DFT results

Within r2SCAN+rVV10, the reaction Al* + SiF4(g) → [1 Si in Al's place, with 1 F adsorbed]* + AlF3(g) at a top Al atom (originally bonded to 3 O) on clean amorphous Al2O3 surface (1.11 nm² supercell) (remark: not checked against measurements; one patch of a glass that a learned potential made) is found to have a ΔE_conv of -0.34 eV.

The reaction Zn* + MoF6(g) → [1 Mo in Zn's place, with 4 F adsorbed]* + ZnF2(g) at a top Zn atom (originally bonded to 3 O) on ZnO(10-10) (wurtzite, P6_3mc, bare surface) (1.34 nm² supercell) was studied in RPBE//r2SCAN+rVV10 (remark: not checked against measurements), where its ΔE_conv equals -1.03 eV.

The reaction Hf* + 2 BF3(g) → [2 B in Hf's place, with 2 F adsorbed]* + HfF4(g) at a top Hf atom (originally bonded to 6 O) on clean (-111)-oriented slab of monoclinic HfO2 (1.31 nm² supercell) was studied in RPBE//r2SCAN+rVV10 (remark: not checked against measurements), where its ΔE_conv equals -1.45 eV.

The reaction In* + GaCl3(g) → [1 Ga in In's place]* + InCl3(g) at a top In atom (originally bonded to 5 O) on bare bixbyite In2O3(111) (1.78 nm² cell) was studied in HSE06-D3(BJ)//r2SCAN+rVV10 (remark: not checked against measurements), where its ΔE_conv equals 0.27 eV.

The reaction Y* + BBr3(g) → [1 B in Y's place]* + YBr3(g) at a top Y atom (originally bonded to 5 O) on bare bixbyite Y2O3(111) (1.94 nm² cell) was studied in r2SCAN+rVV10 (remark: not checked against measurements), where its ΔE_conv equals 0.33 eV.